DFT results

Cm₂O₂S [No. 164]
functional: r²SCAN
field gradient Vzz (O): -1.22 ×10²¹ V/m²
field gradient's asymmetry (O): 0.02
quadrupole coupling size (O): 0.755 MHz
highest NQR line (O): 0.227 MHz
field gradient Vzz (S): 1.37 ×10²¹ V/m²
field gradient's asymmetry (S): 0.00

Pa₂MnBiO₈ [No. 82]
functional: r²SCAN
field gradient Vzz (Bi): 16.6 ×10²¹ V/m²
field gradient's asymmetry (Bi): 0.00
quadrupole coupling size (Bi): 169 MHz
highest NQR line (Bi): 28.2 MHz
field gradient Vzz (Mn): -5.22 ×10²¹ V/m²
field gradient's asymmetry (Mn): 0.00

C₂H₁₂Br₄HgN₂O [No. 11]
functional: r²SCAN+rVV10
field gradient Vzz (O): -16.7 ×10²¹ V/m²
field gradient's asymmetry (O): 0.64
quadrupole coupling size (O): 10.3 MHz
highest NQR line (O): 2.90 MHz

AgSeBr4 [C2/c]
functional: r²SCAN+rVV10
field gradient Vzz (Ag): 3.51 ×10²¹ V/m²
field gradient's asymmetry (Ag): 0.40
field gradient Vzz (Se): -57.5 ×10²¹ V/m²
field gradient's asymmetry (Se): 0.01